With ωB97M-V/SMD//B3LYP-D4 with no outer waters, we obtain for the [Sn(OH)(H2O)3]⁺ cation in water (distorted seesaw, singlet) a Wiberg bond index (WBI) between Sn and the hydroxo ligand of 0.68, a lowest Sn–OH2 Wiberg bond index of 0.23 and a Sn–H₂O Wiberg bond order (highest value) of 0.31.